Simulation summary

Compound; Space group; System; Functional; Remark; Result
OH-covered Cu2O(100) (5.6 bridging OH per nm²), a model for native Cu oxide; -; "tricarbonyl(trimethylenemethane)ruthenium adsorbed on a full inhibitor layer of aniline (bound by aniline + OH* → C6H6N* + H2O; 4.2 per nm²), less one molecule per cell,, 1.43 nm² surface unit cell"; transition-state theory on HSE06-D3(BJ)//r²SCAN+rVV10; "not checked against measurements; with estimated vibrations"; "activation energy of non-dissociative desorption at 250 °C (Arrhenius) 0.56 eV; common logarithm of k_des in s⁻¹ for the molecularly adsorbed species leaving intact at 150 °C 10.8; common logarithm of k_des in s⁻¹ for the molecularly adsorbed species leaving intact at 250 °C 12.2; common logarithm of k_des in s⁻¹ for the molecularly adsorbed species leaving intact at 350 °C 13.0"
Ge–O hydrolysis (cluster: Ge(OH)3-OGeH3, model for: GeO2, reagent and solvent: water); -; microsolvated by 3 additional waters, in pure water, associative channel; ωB97M-V/SMD//B3LYP-D4; this method missed its lab check; "ΔE_elec of the adduct intermediate Int3 vs. separated reactants -27.1 kJ/mol; ΔE_elec of TS4 (Ge–O cleavage) vs. separated reactants -24.4 kJ/mol; electronic energy change from the isolated reactants to the product complex -37.6 kJ/mol"
isolated V⁰–Hf⁰ atom pair; -; lowest-lying state found, measured from the free-atom dissociation limit; scalar-relativistic LDA; "not checked against measurements; lacks spin-orbit coupling, which matters here"; "interaction energy at a separation of 1 Å 119.2 eV; interaction energy at a separation of 1.1 Å 70.69 eV; interaction energy at a separation of 1.2 Å 41.00 eV; interaction energy at a separation of 1.3 Å 22.57 eV; interaction energy at a separation of 1.4 Å 11.30 eV; interaction energy at a separation of 1.5 Å 4.555 eV"
CsCl-type IrGa; Pm-3m; r2SCAN structure; r²SCAN + Boltzmann transport with a constant relaxation time; "this method missed its lab check on Hall coefficients for a constant mean free path; the mean Hall coefficient's sign depends on the scattering that is assumed"; ordinary Hall effect (OHE) coefficient at 295 K (weak field, negative for electrons) 2.26 ×10⁻¹⁰ m³/C
Zr-substituted perovskite CaTiO3 (3 Zr on Ti sites per 8 formula units); -; single SQS, relaxed to zero stress; PBEsol; not checked against measurements; relative energy ΔE referenced to 0.625 perovskite CaTiO3 and 0.375 perovskite CaZrO3 69.7 meV per formula unit
AlMe3 adsorbed on amorphous SiO2 with 4.1 F per nm²; -; coverage 0.69 per nm², reacted: split into AlC2H6 (on F and O) and CH3 (on Si), 1 Al-C bond opened; ωB97M-V//r²SCAN+rVV10; "not checked against measurements; one small patch, and a learned potential made the glass; counts from the monomer, though the vapour can be largely dimers; the surface is metastable, as it has a lower form; other products may be lower"; energy of reactive adsorption from the gas phase, negative for exothermic adsorption -2.21 eV
H-capped silicon (100)-(2×1) surface, one H on each atom of the dimers; -; MoOCl4 adsorbed, 1.18 nm² surface unit cell; r²SCAN+rVV10; "not checked against measurements; an electron probably moves on adsorption"; molecular adsorption energy, E(surface + molecule) − E(surface) − E(molecule) -0.75 eV
the reaction cyclo[CCCHCHCHCH]* → CCHCHCHCHC* on Ru(0001); -; -; rev-vdW-DF2; -; "carbon–carbon distance in the transition structure (bond being broken) 2.00 angstrom; ν_imag of the transition state (magnitude, slab frozen) 383 cm^-1; net Bader charge of the adsorbate at the transition state -0.69 e; zero-point energy correction to the forward activation energy -0.09 eV"
Ga-doped polar orthorhombic Hf0.5Zr0.5O2 (Pca2₁) with Ga on 6.25% of cation sites and charge-compensating vacancies on 1.56% of O sites; -; uniform cation-plane-crossing switching path through Pbcm (oxygen crosses), (001) film, ε_biax = +1%, one quasirandom Hf15Zr15Ga2O63 cell; r²SCAN+rVV10; "this method missed its lab check; real films switch at far lower fields"; "intrinsic coercive field for forward switching, from the steepest slope of the energy path 16.9 MV/cm; E_c,int from the path's maximum slope, backward direction 15.2 MV/cm"
gas-phase DEA reaction Ti(SiH3)Cl3 + e⁻ → Ti(SiH3)Cl2 + Cl⁻; -; -; B2GP-PLYP-D3(BJ)//ωB97X-D3(BJ); not checked against measurements; thermodynamic threshold (T = 0 K) 0.94 eV
hydroxylated monoclinic HfO2(-111) surface (2.3 terminal OH/nm², 2.3 bridging OH/nm²); -; "C atom (in C10H24MoN3; bonded to 3 H and C; 3.7 Å above the adsorbate-free surface's top heavy atom; one of 3 alike) of the adsorbed product of the step O-H* + Mo(NtBu)2(NMe2)2 → O-Mo(NtBu)2(NMe2)* + HNMe2, coverage 0.76 × 10¹⁴ cm⁻²"; r²SCAN ΔSCF on r²SCAN+rVV10 geometries; "not checked against measurements; the product may have lower forms"; "core-level C 1s binding-energy shift (relative to C bonded to 3 H and C in gaseous Mo(NtBu)2(NMe2)2) 0.28 eV; initial-state part of the C 1s shift (relative to C bonded to 3 H and C in gaseous Mo(NtBu)2(NMe2)2) 1.01 eV; final-state (screening) part of the C 1s shift (relative to C bonded to 3 H and C in gaseous Mo(NtBu)2(NMe2)2) -0.73 eV"
displacement of one H2O from [Fe(NO3)(H2O)5]²⁺(aq) by NO3⁻(aq) to form [Fe(NO3)2(H2O)4]⁺(aq); -; ligand, in any protonation state: nitrate; PBE0-D3(BJ)/SMD//B3LYP-D4 with no outer waters; "the same calculation in ωB97M-V/SMD missed its lab check; the method's mean absolute error on like measurements is 8.8 log units"; base-10 logarithm of the binding constant K at 25 °C 2.7
amorphous InGaZnO4 (cooled at 270 K/ps); -; "In atom (bonded to 5 O; 3.43 Å from the defect) at an O vacancy holding two H (charge +2; as one H on metal and a hydroxyl; the missing O was bonded to 2 In and 2 Zn; nearest metals Zn at 1.7 Å, Zn at 1.9 Å, In at 2.9 Å, In at 3.4 Å and Ga at 3.5 Å)"; r²SCAN; "such values missed their lab check, which had only other elements; a learned potential made the glass; includes a lasting rearrangement of the glass; the sign means little, as η is near 1"; "¹¹⁵In NQCC (C_Q) -226 MHz; η (EFG) 0.90"
reaction Mo(C6H6)* → Mo(cyclo[CCHCHCHCHCH])* + H* on Si-terminated tetragonal MoSi2(112) precovered with 9.7 Si per nm²; -; 1.24 nm² surface supercell; rev-vdW-DF2; "the layer has a lower arrangement that the search missed; the barrier may be far too high, as the path may not begin at the reactant's lowest pose; the surface itself rearranges; counts from the reactant's rearranged layer; the top may be too high, as its layer is in a higher form than the reactant's; the barrier may be too low, as DFT didn't follow the whole path"; "d(C–H) at the transition state for the bond being cleaved 1.67 angstrom; ν_imag of the transition state (magnitude, slab frozen) 728 cm^-1; net Bader charge of the adsorbate at the transition state -0.02 e; zero-point energy correction to the forward activation energy -0.18 eV"
gaseous CuH; -; name: copper monohydride; ωB97X-D3(BJ); -; r(Cu-H) 1.490 angstrom
Zr-substituted perovskite CaTiO3 (4 Zr on Ti sites per 8 formula units); -; 1 SQS cell, unstressed, sp. gr. P1, a_pc ≤ b_pc ≤ c_pc, monodomain, 0 K, const. strain; LDA; "the same calculation in r2SCAN+rVV10 missed its lab check; the cell is polar, so this may be a frozen ferroelectric's response; r2SCAN+rVV10 overestimates undoped CaTiO3's permittivity"; "smallest eigenvalue of the static dielectric tensor 38.4; intermediate principal static dielectric constant 46.0; max. principal static k-value 76.9"
amorphous InGaZn4O7 capped with amorphous Al2O3; -; "O atom (bonded to 2 Al at 1.75 to 1.84 Å and 1 In at 2.23 Å; 1.3 Å into the amorphous Al2O3 from the interface) in a stack"; PBEsol ΔSCF on HSE06 geometries; "atoms' shifts narrowly missed their lab check; one small model of the interface; includes this model's interface dipole"; "O 1s binding energy shift relative to the average inside the amorphous InGaZn4O7 0.15 eV; initial-state O 1s core-level shift with respect to the average line position inside the a-InGaZn4O7 -0.77 eV; total minus initial-state O 1s core-level shift (both relative to the mean line inside the amorphous InGaZn4O7) 0.92 eV"
zinc-blende AlP; F-43m; Cr on Al's site; HSE06; "less sure for a partly filled d or f shell; this method missed its lab check"; "transition level ε(+/0) measured from the VBM 0.53 eV; donor ionization energy (+/0) 1.76 eV; acceptor ionization energy (0/-) 1.39 eV; transition level ε(0/-) measured down from the CBM 0.89 eV"
zinc-blende aluminium antimonide; -; phosphorus on the antimony site, charge-neutral; r²SCAN; -; on-site IFC of P (isotropic) 9.4 eV/Å²
non-crystalline In–Ga–Zn oxide with [In]:[Ga]:[Zn] = 5:1:6; -; "Zn atom (bonded to 5 O; 3.89 Å from the defect) at an O vacancy holding two H (charge +2; as one H on metal and a hydroxyl; the missing O was bonded to 2 In and 1 Ga; nearest metals Ga at 1.7 Å, In at 2.1 Å, Zn at 3.2 Å, In at 3.3 Å and Zn at 3.4 Å)"; r²SCAN; "such values missed their lab check; a learned potential made the glass"; "⁶⁷Zn quadrupole coupling constant (C_Q) 15.6 MHz; η (EFG) 0.48"
ε-tantalum(III) nitride; P-62m; -; optB88-vdW//rev-vdW-DF2; not checked against measurements; ΔH_f(298 K) from Ta(s) and N2(g, 1 bar), harmonic approximation -1.328 eV/atom
H-precovered 4H-SiC(0001) surface with bilayer steps, bare only where the reaction needs open sites; -; "reaction CH3* → CH2* + H* (decomposition of an adsorbed fragment; the group's H moves to a surface C atom that is two bonds from its site) at two neighbouring atoms of a step's edge (C-CH3 and bare C), surface cell area 2.62 nm²"; HSE06-D3(BJ)//r²SCAN+rVV10; r2SCAN+rVV10 missed its lab check on barriers; "barrier height 1.35 eV; E_a,rev 1.62 eV"
La-Ta co-doped m-Hf0.5Zr0.5O2 (P21/c), 6.25 cat% La and 6.25 cat% Ta; -; stress-free, Hf14Zr14La2Ta2O64 SQS supercell, one configuration; r²SCAN+rVV10; not checked against measurements; total energy difference with respect to the polar Pca2_1 polymorph -19.8 meV per formula unit
gas-phase dissociative electron attachment e⁻ + BMe2(OAc) → BMe2⁻ + OAc; -; -; r²SCAN-D4//ωB97X-D3(BJ); not checked against measurements; thermodynamic threshold (T = 0 K) 5.38 eV
NO adsorbed on Ir(111); -; -; r²SCAN+rVV10//rev-vdW-DF2; the same calculation in rev-vdW-DF2 missed its lab check on binding energies; "Gibbs adsorption energy within the harmonic approximation at 200 °C and 10 Pa -1.01 eV; Gibbs adsorption energy within the harmonic approximation at 300 °C and 10 Pa -0.76 eV; Gibbs adsorption energy within the harmonic approximation at 400 °C and 10 Pa -0.51 eV"
gas-phase reaction Mo(MeCp)(CO)2(NO) + C6H5OH → Mo(OC6H5)(CO)2(NO) + MeCpH; -; "second reactant: a molecular model of a phenolic hydroxyl; surface modeled: an oxidised carbon mask, or a resist; MeCpH: 1-methylcyclopentadiene"; ωB97M-V//ωB97X-D3(BJ); "not checked against measurements; the saddle lies below the separated products"; 298 K activation enthalpy for the singlet channel measured from the separated-reactant asymptote 120.9 kJ/mol
reaction HNC(g) + e⁻ → CN⁺(g) + H(g) + 2e⁻; -; parent molecule: hydrogen isocyanide; r²SCAN-D4//ωB97X-D3(BJ); -; thermodynamic threshold (T = 0 K) 18.59 eV
wurtzite Zn0.67Mg0.33O doped with Ga (12.5% of cation sites), charge-compensated by cation vacancies (6.25% of cation sites); -; stress-free, Zn23Mg16Ga6O48 SQS supercell, one configuration; r²SCAN; not checked against measurements; "unit-cell edge length a 3.254 angstrom; unit-cell edge c 5.103 angstrom"
Te on Se's site in free-standing monolayer InSe; -; -; rev-vdW-DF2; -; thermodynamically stable charge state with the Fermi level at mid-gap 0.00 e
tetragonal (P42/nmc) Hf0.5Zr0.5O2 with Mg on 3.12% of the cation sites and compensating vacancies on 1.56% of the O sites; -; clamped to the polar phase's (111) plane at -1% biaxial strain, in its own lowest orientation, one quasi-random Zr16Hf15MgO63 cell; r²SCAN; "not checked against measurements; the tetragonal cell is distorted, and is tetragonal only on average"; mean optical dielectric constant 4.83
BN (boron nitride); F-43m; native nitrogen interstitial, charge +1, spin 1, about D2d symmetry, nucleus: B with 4 N at 1.56 to 1.59 Å, 3.85 Å from the atom with the most spin, mean of 4 alike; HSE06; -; "¹¹B quadrupolar coupling constant C_Q 0.36 MHz; quadrupole asymmetry parameter 0.25; net spin within the atom's Voronoi cell 0.000 electrons"
isolated Sb⁰–Cs⁰ atom pair; -; spin treatment: unrestricted, state: lowest found; scalar-relativistic r²SCAN; -; "expectation value of S² at a separation of 0.8 Å 6.01; expectation value of S² at a separation of 0.9 Å 1.60; expectation value of S² at a separation of 1 Å 0.00; expectation value of S² at a separation of 1.1 Å 0.00; expectation value of S² at a separation of 1.2 Å 0.00; expectation value of S² at a separation of 1.3 Å 0.00"